[hybrid DFT (HSE06)] UBiTe (P4/nmm, tetragonal), (1 0 0) facet, 10.9 Å film: calculated electronic band gap = 0.0 eV